First-principles data

| Formula | Space group | Method | Mean density of states in a window of roughly ±0.2 eV centred on EF [states/eV per atom] |
|---|---|---|---|
| Hf2TiC3 | I4/mmm | hybrid DFT (HSE06) | 0.091 |